| Crystal | System | Method | Remark | Gallium 2p core-level binding energy minus its mean value in the film without defects [eV] |
|---|---|---|---|---|
| low-density a-InGaZnO<sub>4</sub> (ρ = 5.53 g/cm³) | Ga atom (with a share of the trapped electrons; neighbours O at 1.81, 1.83 and 1.97 Å; nearest metal Ga at 2.46 Å; 2.46 Å from the defect) at interstitial H (charge -1; as a hydroxyl; nearest metals Zn at 2.4 Å, Ga at 2.5 Å, In at 2.5 Å, In at 2.8 Å and Ga at 3.2 Å) | r2SCAN ΔSCF | not checked against measurements; a learned potential made the glass; metals trap two of the electrons, and in HSE06 such forms are almost never as stable as charge +1; includes a lasting rearrangement of the glass; without the cell's charged background, about 0.2 eV higher per unit of positive charge | -0.23 |